Calculated properties

gas-phase reaction MoO2Cl2 + SiH4 → MoO2HCl + SiH3Cl / transition-state theory on ωB97M-V//PBE0-D3(BJ) (remark: not checked against measurements) / log10 of the rate per molecule in s⁻¹ at a co-reactant partial pressure of 100 Pa and 200 °C -9.1 / log10 of the rate per molecule in s⁻¹ at a co-reactant partial pressure of 100 Pa and 300 °C -7.0 / log10 of the rate per molecule in s⁻¹ at a co-reactant partial pressure of 100 Pa and 400 °C -5.5
gas-phase reaction AlMe2Cl + HF → AlMe2F + HCl / transition-state theory on r2SCAN-D4//PBE0-D3(BJ) (remark: not checked against measurements; the saddle lies below the separated products; the reactants first form a complex; the barrier from the reactants' complex may be much higher) / log10 of the rate per molecule in s⁻¹ at a co-reactant partial pressure of 100 Pa and 400 °C 6.5
gas-phase reaction Zr(NEtMe)4 + H2O → Zr(NEtMe)3(OH) + HNEtMe / transition-state theory on ωB97M(2)//PBE0-D3(BJ) (remark: not checked against measurements; the reactants first form a complex; the barrier from the reactants' complex may be much higher) / log10 of the rate per molecule in s⁻¹ at a co-reactant partial pressure of 100 Pa and 200 °C 4.6 / log10 of the rate per molecule in s⁻¹ at a co-reactant partial pressure of 100 Pa and 300 °C 4.1 / log10 of the rate per molecule in s⁻¹ at a co-reactant partial pressure of 100 Pa and 400 °C 3.8
gas-phase reaction WOBr4 + H2 → W(O)HBr3 + HBr / transition-state theory on r2SCAN-D4//PBE0-D3(BJ) (remark: not checked against measurements) / log10 of the rate per molecule in s⁻¹ at a co-reactant partial pressure of 100 Pa and 200 °C -7.4 / log10 of the rate per molecule in s⁻¹ at a co-reactant partial pressure of 100 Pa and 300 °C -5.4 / log10 of the rate per molecule in s⁻¹ at a co-reactant partial pressure of 100 Pa and 400 °C -4.1
the gas-phase reaction SiH3(NiPr2) + HF → SiH2F(NiPr2) + H2 / transition-state theory on ωB97M(2)//PBE0-D3(BJ) (remark: not checked against measurements; the barrier from the reactants' complex may be much higher) / log10 of the rate per molecule in s⁻¹ at a co-reactant partial pressure of 100 Pa and 200 °C -9.6 / log10 of the rate per molecule in s⁻¹ at a co-reactant partial pressure of 100 Pa and 300 °C -7.6 / log10 of the rate per molecule in s⁻¹ at a co-reactant partial pressure of 100 Pa and 400 °C -6.1
gas-phase reaction Ti(OtBu)4 + HF → TiF(OtBu)3 + tBuOH / transition-state theory on PBE0-D3(BJ) (remark: not checked against measurements; the reactants first form a complex; the barrier from the reactants' complex may be much higher) / log10 of the rate per molecule in s⁻¹ at a co-reactant partial pressure of 100 Pa and 200 °C 4.0 / log10 of the rate per molecule in s⁻¹ at a co-reactant partial pressure of 100 Pa and 300 °C 3.6 / log10 of the rate per molecule in s⁻¹ at a co-reactant partial pressure of 100 Pa and 400 °C 3.4
gas-phase reaction In(OiPr)3 + NH3 → In(NH2)(OiPr)2 + iPrOH / transition-state theory on PBE0-D3(BJ) (remark: not checked against measurements; the saddle lies below the separated products; the reactants first form a complex; the barrier from the reactants' complex may be much higher) / log10 of the rate per molecule in s⁻¹ at a co-reactant partial pressure of 100 Pa and 200 °C 6.9 / log10 of the rate per molecule in s⁻¹ at a co-reactant partial pressure of 100 Pa and 300 °C 6.1 / log10 of the rate per molecule in s⁻¹ at a co-reactant partial pressure of 100 Pa and 400 °C 5.6
gas-phase reaction WCl5 + H2O → WCl4(OH) + HCl / transition-state theory on r2SCAN-D4//PBE0-D3(BJ) (remark: not checked against measurements; spin-orbit coupling is treated only roughly; the barrier from the reactants' complex may be much higher) / log10 of the rate per molecule in s⁻¹ at a co-reactant partial pressure of 100 Pa and 200 °C 2.4 / log10 of the rate per molecule in s⁻¹ at a co-reactant partial pressure of 100 Pa and 300 °C 2.5 / log10 of the rate per molecule in s⁻¹ at a co-reactant partial pressure of 100 Pa and 400 °C 2.6
gas-phase reaction WCp2H2 + HF → WCp2HF + H2 / transition-state theory on CCSD(T)//PBE0-D3(BJ) (remark: not checked against measurements; the barrier from the reactants' complex may be much higher) / log10 of the rate per molecule in s⁻¹ at a co-reactant partial pressure of 100 Pa and 200 °C -16.2 / log10 of the rate per molecule in s⁻¹ at a co-reactant partial pressure of 100 Pa and 300 °C -12.7 / log10 of the rate per molecule in s⁻¹ at a co-reactant partial pressure of 100 Pa and 400 °C -10.3
gas-phase reaction WCl6 + SiH4 → WHCl5 + SiH3Cl / transition-state theory on PBE0-D3(BJ)//ωB97M-V (remark: not checked against measurements) / log10 of the rate per molecule in s⁻¹ at a co-reactant partial pressure of 100 Pa and 200 °C -6.3 / log10 of the rate per molecule in s⁻¹ at a co-reactant partial pressure of 100 Pa and 300 °C -4.5 / log10 of the rate per molecule in s⁻¹ at a co-reactant partial pressure of 100 Pa and 400 °C -3.1
the gas-phase reaction Zn(OtBu)2 + HF → ZnF(OtBu) + tBuOH / transition-state theory on ωB97M-V//PBE0-D3(BJ) (remark: not checked against measurements; the saddle lies below the separated products; the reactants first form a complex; the barrier from the reactants' complex may be much higher; at the collision or kT/h limit) / log10 of the rate per molecule in s⁻¹ at a co-reactant partial pressure of 100 Pa and 300 °C 6.9
the gas-phase reaction Ge(NEt2)4 + HF → GeF(NEt2)3 + HNEt2 / transition-state theory on ωB97M-V//PBE0-D3(BJ) (remark: not checked against measurements; the reactants first form a complex; the barrier from the reactants' complex may be much higher) / log10 of the rate per molecule in s⁻¹ at a co-reactant partial pressure of 100 Pa and 200 °C 1.7 / log10 of the rate per molecule in s⁻¹ at a co-reactant partial pressure of 100 Pa and 300 °C 1.7 / log10 of the rate per molecule in s⁻¹ at a co-reactant partial pressure of 100 Pa and 400 °C 1.7
gas-phase reaction SiCl4 + NH3 → SiCl3(NH2) + HCl / transition-state theory on ωB97M(2)//PBE0-D3(BJ) (remark: not checked against measurements; the barrier from the reactants' complex may be much higher) / log10 of the rate per molecule in s⁻¹ at a co-reactant partial pressure of 100 Pa and 200 °C -5.7 / log10 of the rate per molecule in s⁻¹ at a co-reactant partial pressure of 100 Pa and 300 °C -4.2 / log10 of the rate per molecule in s⁻¹ at a co-reactant partial pressure of 100 Pa and 400 °C -3.1
gas-phase reaction La(Me-amd)3 + H2O → La(OH)(Me-amd)2 + HMe-amd, Me-amd: N,N'-dimethylacetamidinato / transition-state theory on PBE0-D3(BJ) (remark: not checked against measurements; the saddle lies below the separated products; the reactants first form a complex; the barrier from the reactants' complex may be much higher; at the collision or kT/h limit) / log10 of the rate per molecule in s⁻¹ at a co-reactant partial pressure of 100 Pa and 200 °C 7.0
gas-phase reaction ZnEt2 + H2O → ZnEt(OH) + C2H6 / transition-state theory on ωB97M-V//PBE0-D3(BJ) (remark: not checked against measurements; the barrier from the reactants' complex may be much higher) / log10 of the rate per molecule in s⁻¹ at a co-reactant partial pressure of 100 Pa and 200 °C -5.8 / log10 of the rate per molecule in s⁻¹ at a co-reactant partial pressure of 100 Pa and 300 °C -4.4 / log10 of the rate per molecule in s⁻¹ at a co-reactant partial pressure of 100 Pa and 400 °C -3.3
gas-phase reaction AlCp3 + H2O → AlCp2(OH) + CpH / transition-state theory on CCSD(T)//PBE0-D3(BJ) (remark: not checked against measurements; the reactants first form a complex; the barrier from the reactants' complex may be much higher) / log10 of the rate per molecule in s⁻¹ at a co-reactant partial pressure of 100 Pa and 200 °C 4.4 / log10 of the rate per molecule in s⁻¹ at a co-reactant partial pressure of 100 Pa and 300 °C 3.9 / log10 of the rate per molecule in s⁻¹ at a co-reactant partial pressure of 100 Pa and 400 °C 3.5
gas-phase reaction Zr(MeCp)2Me(OMe) + H2O → Zr(MeCp)Me(OH)(OMe) + MeCpH / transition-state theory on ωB97M-V//PBE0-D3(BJ) (remark: not checked against measurements; the barrier from the reactants' complex may be much higher) / log10 of the rate per molecule in s⁻¹ at a co-reactant partial pressure of 100 Pa and 200 °C -7.6 / log10 of the rate per molecule in s⁻¹ at a co-reactant partial pressure of 100 Pa and 300 °C -5.9 / log10 of the rate per molecule in s⁻¹ at a co-reactant partial pressure of 100 Pa and 400 °C -4.7
gas-phase reaction TiCp2Me2 + NH3 → TiCp2Me(NH2) + CH4 / transition-state theory on PBE0-D3(BJ) (remark: not checked against measurements; the barrier from the reactants' complex may be much higher) / log10 of the rate per molecule in s⁻¹ at a co-reactant partial pressure of 100 Pa and 200 °C -12.1 / log10 of the rate per molecule in s⁻¹ at a co-reactant partial pressure of 100 Pa and 300 °C -9.7 / log10 of the rate per molecule in s⁻¹ at a co-reactant partial pressure of 100 Pa and 400 °C -7.9
gas-phase reaction Ge(OMe)4 + H2O → Ge(OH)(OMe)3 + MeOH / transition-state theory on ωB97M(2)//PBE0-D3(BJ) (remark: not checked against measurements; the barrier from the reactants' complex may be much higher) / log10 of the rate per molecule in s⁻¹ at a co-reactant partial pressure of 100 Pa and 200 °C -4.5 / log10 of the rate per molecule in s⁻¹ at a co-reactant partial pressure of 100 Pa and 300 °C -3.3 / log10 of the rate per molecule in s⁻¹ at a co-reactant partial pressure of 100 Pa and 400 °C -2.5
gas-phase reaction Co(EtCp)2 + H2O → Co(EtCp)(OH) + EtCpH / transition-state theory on ωB97M-V//PBE0-D3(BJ) (remark: not checked against measurements; a ground state's spin is unsure; the products need a change of spin; the barrier from the reactants' complex may be much higher) / log10 of the rate per molecule in s⁻¹ at a co-reactant partial pressure of 100 Pa and 200 °C -10.2 / log10 of the rate per molecule in s⁻¹ at a co-reactant partial pressure of 100 Pa and 300 °C -8.0 / log10 of the rate per molecule in s⁻¹ at a co-reactant partial pressure of 100 Pa and 400 °C -6.5
the gas-phase reaction InMe2(dmp) + HF → InMeF(dmp) + CH4, dmp: 3-dimethylaminopropyl / transition-state theory on CCSD(T)//PBE0-D3(BJ) (remark: not checked against measurements; the barrier from the reactants' complex may be much higher) / log10 of the rate per molecule in s⁻¹ at a co-reactant partial pressure of 100 Pa and 200 °C -0.7 / log10 of the rate per molecule in s⁻¹ at a co-reactant partial pressure of 100 Pa and 300 °C -0.1 / log10 of the rate per molecule in s⁻¹ at a co-reactant partial pressure of 100 Pa and 400 °C 0.3
gas-phase reaction Zr(NEt2)4 + H2O → Zr(NEt2)3(OH) + HNEt2 / transition-state theory on PBE0-D3(BJ) (remark: not checked against measurements; the reactants first form a complex; the barrier from the reactants' complex may be much higher) / log10 of the rate per molecule in s⁻¹ at a co-reactant partial pressure of 100 Pa and 200 °C 2.9 / log10 of the rate per molecule in s⁻¹ at a co-reactant partial pressure of 100 Pa and 300 °C 2.6 / log10 of the rate per molecule in s⁻¹ at a co-reactant partial pressure of 100 Pa and 400 °C 2.5
gas-phase reaction Co(dmap)3 + H2O → Co(OH)(dmap)2 + Hdmap, dmap: 1-dimethylamino-2-propoxo / transition-state theory on ωB97M(2)//PBE0-D3(BJ) (remark: not checked against measurements; a ground state's spin is unsure; the barrier from the reactants' complex may be much higher) / log10 of the rate per molecule in s⁻¹ at a co-reactant partial pressure of 100 Pa and 200 °C -1.7 / log10 of the rate per molecule in s⁻¹ at a co-reactant partial pressure of 100 Pa and 300 °C -1.0 / log10 of the rate per molecule in s⁻¹ at a co-reactant partial pressure of 100 Pa and 400 °C -0.5
gas-phase reaction Ru(EtCp)(dmpd) + H2 → Ru(EtCp)H + Hdmpd, dmpd: 2,4-dimethylpentadienyl / transition-state theory on ωB97M(2)//PBE0-D3(BJ) (remark: not checked against measurements; the saddle lies below the separated products; oxidative addition wasn't searched) / log10 of the rate per molecule in s⁻¹ at a co-reactant partial pressure of 100 Pa and 200 °C -21.4 / log10 of the rate per molecule in s⁻¹ at a co-reactant partial pressure of 100 Pa and 300 °C -15.6 / log10 of the rate per molecule in s⁻¹ at a co-reactant partial pressure of 100 Pa and 400 °C -11.5
gas-phase reaction SiH(NMe2)3 + HF → SiHF(NMe2)2 + HNMe2 / transition-state theory on r2SCAN-D4//PBE0-D3(BJ) (remark: not checked against measurements; the barrier from the reactants' complex may be much higher) / log10 of the rate per molecule in s⁻¹ at a co-reactant partial pressure of 100 Pa and 200 °C 2.8 / log10 of the rate per molecule in s⁻¹ at a co-reactant partial pressure of 100 Pa and 300 °C 2.7 / log10 of the rate per molecule in s⁻¹ at a co-reactant partial pressure of 100 Pa and 400 °C 2.6
the gas-phase reaction Ir(allyl)(cod) + NH3 → Ir(NH2)(cod) + propene, cod: 1,5-cyclooctadiene / transition-state theory on r2SCAN-D4//PBE0-D3(BJ) (remark: not checked against measurements; the saddle lies below the separated products; a species has a lower, rearranged form; the barrier from the reactants' complex may be much higher) / log10 of the rate per molecule in s⁻¹ at a co-reactant partial pressure of 100 Pa and 200 °C -2.8 / log10 of the rate per molecule in s⁻¹ at a co-reactant partial pressure of 100 Pa and 300 °C -1.3 / log10 of the rate per molecule in s⁻¹ at a co-reactant partial pressure of 100 Pa and 400 °C -0.8
the gas-phase reaction MoO2F2 + SiH4 → MoO2HF + SiH3F / transition-state theory on ωB97M(2)//PBE0-D3(BJ) (remark: not checked against measurements) / log10 of the rate per molecule in s⁻¹ at a co-reactant partial pressure of 100 Pa and 200 °C -4.5 / log10 of the rate per molecule in s⁻¹ at a co-reactant partial pressure of 100 Pa and 300 °C -3.2 / log10 of the rate per molecule in s⁻¹ at a co-reactant partial pressure of 100 Pa and 400 °C -2.3
the gas-phase reaction Ta(NEt2)5 + NH3 → Ta(NH2)(NEt2)4 + HNEt2 / transition-state theory on ωB97M(2)//PBE0-D3(BJ) (remark: not checked against measurements; the barrier from the reactants' complex may be much higher) / log10 of the rate per molecule in s⁻¹ at a co-reactant partial pressure of 100 Pa and 200 °C -2.5 / log10 of the rate per molecule in s⁻¹ at a co-reactant partial pressure of 100 Pa and 300 °C -1.8 / log10 of the rate per molecule in s⁻¹ at a co-reactant partial pressure of 100 Pa and 400 °C -1.2
the gas-phase reaction CoCl2(tmeda) + H2 → CoHCl(tmeda) + HCl, tmeda: tetramethylethylenediamine / transition-state theory on ωB97M(2)//ωB97M-V (remark: not checked against measurements; the saddle lies below the separated products; oxidative addition wasn't searched) / log10 of the rate per molecule in s⁻¹ at a co-reactant partial pressure of 100 Pa and 200 °C -9.8 / log10 of the rate per molecule in s⁻¹ at a co-reactant partial pressure of 100 Pa and 300 °C -7.4 / log10 of the rate per molecule in s⁻¹ at a co-reactant partial pressure of 100 Pa and 400 °C -5.7
gas-phase reaction Mn(MeCp)(CO)3 + H2O → Mn(OH)(CO)3 + MeCpH / transition-state theory on r2SCAN-D4//PBE0-D3(BJ) (remark: not checked against measurements; the saddle lies below the separated products; the barrier from the reactants' complex may be much higher) / log10 of the rate per molecule in s⁻¹ at a co-reactant partial pressure of 100 Pa and 200 °C -16.6 / log10 of the rate per molecule in s⁻¹ at a co-reactant partial pressure of 100 Pa and 300 °C -13.2 / log10 of the rate per molecule in s⁻¹ at a co-reactant partial pressure of 100 Pa and 400 °C -10.8
the gas-phase reaction SiMe2(NMe2)2 + H2O → SiMe(NMe2)2(OH) + CH4 / transition-state theory on PBE0-D3(BJ) (remark: not checked against measurements; the barrier from the reactants' complex may be much higher) / log10 of the rate per molecule in s⁻¹ at a co-reactant partial pressure of 100 Pa and 200 °C -18.8 / log10 of the rate per molecule in s⁻¹ at a co-reactant partial pressure of 100 Pa and 300 °C -15.2 / log10 of the rate per molecule in s⁻¹ at a co-reactant partial pressure of 100 Pa and 400 °C -12.7
gas-phase reaction Rh(Me-amd)(cod) + NH3 → Rh(NH2)(cod) + HMe-amd, Me-amd: N,N'-dimethylacetamidinato, cod: 1,5-cyclooctadiene / transition-state theory on CCSD(T)//PBE0-D3(BJ) (remark: not checked against measurements; the saddle lies below the separated products; the reactants first form a complex; the barrier from the reactants' complex may be much higher) / log10 of the rate per molecule in s⁻¹ at a co-reactant partial pressure of 100 Pa and 200 °C -7.2 / log10 of the rate per molecule in s⁻¹ at a co-reactant partial pressure of 100 Pa and 300 °C -4.3 / log10 of the rate per molecule in s⁻¹ at a co-reactant partial pressure of 100 Pa and 400 °C -2.3